DFT results

F diffusion along the coincidence interface of Rh(111) with bcc Ta(110), 6:5 surface unit cells, twist angle 19.5°, in-plane strain in Ta of -0.4% and -2.4% by PBEsol (remark: the same calculation in r2SCAN missed its lab check; an idealized interface; metastable, as the host can rebuild around the defect) => Em of the F–vacancy complex on Rh sites, ∥ [12̄1] 1.51 eV